With r²SCAN, we obtain for interstitial C in Hf2V2C3 [C2/m] a binding energy of one added C atom of -0.22 eV, a volume that one added C atom takes up of 2.1 Å³ and a change of the cell's net moment with one C atom added of 0.00 μB.
Calculations on interstitial C in Ni7PdSi8 [P-1] with r²SCAN yield a binding energy of one added C atom of -2.82 eV, a volume that one added C atom takes up of 8.7 Å³ and a change of the cell's net moment with one C atom added of 0.00 μB.
Calculations on the C_i defect in Ta3Al2C [No. 213] with r²SCAN yield a binding energy of one added C atom of -2.13 eV, a volume that one added C atom takes up of 6.5 Å³ and a change of the cell's net moment with one C atom added of 0.00 μB.
With r²SCAN, we obtain for the C_i defect in Ti3Ga2N [No. 213] a binding energy of one added C atom of -2.46 eV, a volume that one added C atom takes up of 13.6 Å³ and a change of the cell's net moment with one C atom added of 0.00 μB.